Computed values

hybrid DFT (HSE06) gives the GaIn4P4As (1 0 0) surface [I-4m2, #119] (film 8.2 angstroms in thickness) an ionization potential (IP) of 5.5 eV.